Calculated properties

r2SCAN meta-GGA gives Co₄CuAgAl₂ in No. 65 a lowest Γ-point phonon frequency excluding acoustic modes (imaginary reported as negative) of 98.09 cm^-1.
r2SCAN meta-GGA gives Ag₂CdTiS₂Te₂ in No. 42 a lowest Γ-point phonon frequency excluding acoustic modes (imaginary reported as negative) of 33.40 cm^-1.
DFT (PBEsol) predicts that Pb₄CdSTe₄ in No. 166 (under uniaxial strain of +2% in the [1-100] direction) has a lowest Γ-point phonon frequency excluding acoustic modes (imaginary reported as negative) of 31.12 cm^-1.
DFT (PBEsol) gives Zr₂AgIn in No. 65 a lowest Γ-point phonon frequency excluding acoustic modes (imaginary reported as negative) of 84.31 cm^-1, an electron-phonon coupling constant λ of 0.496 and a mean free path of electrons at 300 K of 4.648 nm.
DFT (PBEsol) predicts that CaCrMnP₂ in No. 119 (+3% (100) biaxial strain, out-of-plane dimension fixed) has a lowest Γ-point phonon frequency excluding acoustic modes (imaginary reported as negative) of 164.7 cm^-1.
HSEsol predicts that Zr₃FeZn₂ in No. 123 (remark: doubtful: the run may have ended in a false, metastable or unconverged electronic or spin state) has a lowest Γ-point phonon frequency excluding acoustic modes (imaginary reported as negative) of -169.8 cm^-1.
HSE06 hybrid DFT predicts that Zr₅Mo in No. 65 has a lowest Γ-point phonon frequency excluding acoustic modes (imaginary reported as negative) of -26.23 cm^-1.
PET-OMat-S+D3(BJ) (machine-learned potential) predicts that Mg2Ga2S2Se3 in P-3m1 has a lowest Γ-point phonon frequency excluding acoustic modes (imaginary reported as negative) of 33.22 cm^-1.
DFT (PBEsol) gives Mg₂C₃ in No. 12 ((100) biaxial strain, ε = +1.5%) a lowest Γ-point phonon frequency excluding acoustic modes (imaginary reported as negative) of 217.0 cm^-1.
r2SCAN meta-GGA gives Ba₂WO₅ in No. 62 (under uniaxial strain of +3% in the [001] direction) a lowest Γ-point phonon frequency excluding acoustic modes (imaginary reported as negative) of 43.62 cm^-1, an average electronic part of the relative permittivity of 4.194 and a zero-frequency electronic refractive index (directional average) of 2.048.
AM05 gives SrCaAu₂Zn in No. 44 a lowest Γ-point phonon frequency excluding acoustic modes (imaginary reported as negative) of 54.99 cm^-1.
r²SCAN+D3(BJ) gives 2H-NbSe₂ ((0001) biaxial strain, ε = +1.5%) a lowest Γ-point phonon frequency excluding acoustic modes (imaginary reported as negative) of 18.68 cm^-1.
r²SCAN+rVV10 gives TiSO in No. 18 a lowest Γ-point phonon frequency excluding acoustic modes (imaginary reported as negative) of 78.11 cm^-1.
DFT (PBEsol) predicts that SrPtO₃ in No. 74 ((100) biaxial strain, ε = +2%) has a lowest Γ-point phonon frequency excluding acoustic modes (imaginary reported as negative) of 87.62 cm^-1.
DFT (PBEsol) gives Cu₂CdSiS₂Se₂ in No. 42 (0.5 GPa) a lowest Γ-point phonon frequency excluding acoustic modes (imaginary reported as negative) of 47.25 cm^-1.
SevenNet-l3i5 (machine-learned potential) gives Pd₄S in No. 114 (under uniaxial strain of +1% in the [110] direction) a lowest Γ-point phonon frequency excluding acoustic modes (imaginary reported as negative) of 44.26 cm^-1.
r2SCAN meta-GGA predicts that BeAg₂Br₄ in No. 121 has a lowest Γ-point phonon frequency excluding acoustic modes (imaginary reported as negative) of 18.37 cm^-1, an average electronic part of the relative permittivity of 3.428, a zero-frequency electronic refractive index (directional average) of 1.851 and a double refraction (ne − no) of -0.001.
r2SCAN meta-GGA predicts that In₃Ga₂As₄Bi in No. 160 has a lowest Γ-point phonon frequency excluding acoustic modes (imaginary reported as negative) of 21.73 cm^-1.
N12-SX predicts that MgAg₂SiSe₄ in No. 121 has a lowest Γ-point phonon frequency excluding acoustic modes (imaginary reported as negative) of 43.23 cm^-1.
DFT (PBEsol) gives YGaAl₃N₅ in No. 44 (same cell size and shape as InGaAl₃N₅) a lowest Γ-point phonon frequency excluding acoustic modes (imaginary reported as negative) of 80.20 cm^-1, an average electronic part of the relative permittivity of 5.641 and a zero-frequency electronic refractive index (directional average) of 2.375.
r2SCAN meta-GGA predicts that RbScO₂ in No. 194 has a lowest Γ-point phonon frequency excluding acoustic modes (imaginary reported as negative) of 69.27 cm^-1, a directionally averaged lattice thermal conductivity κL at 300 K of 9.337 W/mK, a κph(300 K) perpendicular to the c axis of 10.38 W/mK, a lattice thermal conductivity κL along c at 300 K of 7.256 W/mK and an isotropic average of the lattice thermal conductivity tensor at 300 K in the absence of isotopic disorder of 9.414 W/mK.
r2SCAN meta-GGA predicts that CaYIr₄ in No. 216 ((001) biaxial strain, ε = +3%) has a lowest Γ-point phonon frequency excluding acoustic modes (imaginary reported as negative) of 46.45 cm^-1.
PET-OMat-S (machine-learned potential) predicts that NiZn₂Si in No. 119 has a lowest Γ-point phonon frequency excluding acoustic modes (imaginary reported as negative) of 128.1 cm^-1.
PET-OMat-S (machine-learned potential) gives NaRuF6 in R-3 (-0.5% biaxial strain in the (0001) plane) (remark: doubtful: it relaxed to a cell whose proportions differ from the given one's by over 8%) a lowest Γ-point phonon frequency excluding acoustic modes (imaginary reported as negative) of 48.98 cm^-1.